Simulation summary

We ran RPBE//rev-vdW-DF2 on the reaction CH₃OH* → CH₂OH* + H* on Ru(0001) precovered with 1.3 COD per nm² (1.59 nm² cell, cod: 1,5-cyclooctadiene) (remark: not checked against measurements) and found that its reaction energy at infinite separation of the adsorbed species is 0.07 eV.
When the decomposition of CH₃CH₂CH₂C* into CH₃CH₂CHC* and H* over Si/Ti-terminated TiSi₂(131) in the C54 phase (lattice constants ordered a < b < c) is calculated with optB88-vdW//rev-vdW-DF2 (remark: not checked against measurements), the reaction energy at infinite separation of the adsorbed species is 0.19 eV.
When the reaction O-SiH2(NEt2)* + N2H4 → O-SiH2(NHNH2)* + HNEt2 (co-reactant's ligand exchange; following O-H* + SiH2(NEt2)2 → O-SiH2(NEt2)* + HNEt2; the grafted Si is bonded to one O of the surface) on α-cristobalite SiO₂(101) with a single-silanol density of 4.9 nm⁻² (A_cell = 1.63 nm²) is calculated with RPBE//r2SCAN+rVV10 (remark: not checked against measurements; the by-product is still bonded), the ΔE_rxn from separated reactants to products still adsorbed on the surface is 0.65 eV and the ΔE for desorption of the volatile product is -0.82 eV.
When the etch step (*Si)2(*SiCl)GeCl + H(g) → (*Si)(*SiCl)GeHCl + *Si• (H• breaking the Ge-Si back bond, from the Ge side) on (2×1) Si₀.₅Ge₀.₅(100) with one chlorine atom chemisorbed on each atom of the surface dimers (initial bond lengths at the reacting Ge: Ge–Cl 2.16, Ge–Si 2.40, 2.41 and 2.46 Å, cleaved bond 2.41 Å, 1.22 nm² supercell) is calculated with RPBE//r2SCAN+rVV10 (remark: not checked against measurements; one random arrangement of the alloy), the relative energy of the product (separated reactants = 0) is -0.52 eV.
When the reaction N-SiCl3* + NH2 → N-SiCl2(NH2)* + Cl (ligand's substitution by a radical; following N-H* + SiCl4 → N-SiCl3* + HCl; the grafted Si is bonded to one NH of the surface) on β-Si₃N₄(0001) terminated with 6.0 NH₂ and 6.0 NH groups per nm² (in-plane supercell area 1.50 nm²) is calculated with r2SCAN+rVV10 (remark: not checked against measurements), the reaction energy with both reactants and products at infinite separation is 0.16 eV, the reaction energy at the most stable site found, from separated reactants to separated products is 0.09 eV, the reaction energy to the adsorbed product state, referenced to the separated reactants, before desorption is -1.25 eV and the energy cost of desorbing the gaseous product from the surface is 1.41 eV.
When cleavage of hydrogen from surface-bound CHNH₂, with CNH₂ and H both staying adsorbed, on NiAl(100) terminated by aluminum is calculated with r2SCAN+rVV10//rev-vdW-DF2 (remark: not checked against measurements), the reaction energy at infinite separation of the adsorbed species is 0.51 eV.
We ran r2SCAN+rVV10//rev-vdW-DF2 on the reaction Ni(dmap)2* → Ni(dmap)* + dmap* on Al-terminated Ni2Al3(10-11) (dmap: 1-dimethylamino-2-propoxide) (remark: this method puts whole depositions too far uphill) and found that its reaction energy at infinite separation of the adsorbed species is -0.83 eV.
When Rh(CH₃)(CO)₂* dissociation into Rh(CO)₂* and CH₃* on Rh(100) is calculated with r2SCAN+rVV10//rev-vdW-DF2 (remark: this method puts whole depositions too far uphill), the reaction energy at infinite separation of the adsorbed species is -0.20 eV.